First-principles data

At the AM05 level, Rh<sub>2</sub>CoIn [I4/mmm, no. 139] shows a density of electronic states g(E) within roughly 0.2 eV on either side of the Fermi level of 1.450 states/eV per atom, a Fermi-surface average of v<sub>F</sub> of 2.203 10⁵ m/s, a spin polarization P close to the Fermi level of -56.87 % and a highest spin moment of any atom of 1.864 Bohr magnetons.